amorphous SiO2 with 4.1 OH per nm², reaction Ru(chd)(CO)3 → Ru(chd)(CO)2* + CO (Ru(chd)(CO)3 = tricarbonyl(1,3-cyclohexadiene)ruthenium) at a full inhibitor layer of butylphosphonic acid (bound by BuPO3H2 + OH* → PC4H10O3* + H2O; 3.4 per nm²), 1.45 nm² cell, gas at 10 Pa | transition-state theory on optB88-vdW//r2SCAN+rVV10 (remark: not checked against measurements; from a constrained structure, not a true saddle; one patch of a glass that a learned potential made; the slab has a lower form; with estimated vibrations) | log10 of the first-order rate constant for reaction of the adsorbed species, in s⁻¹, at 250 °C: -24.9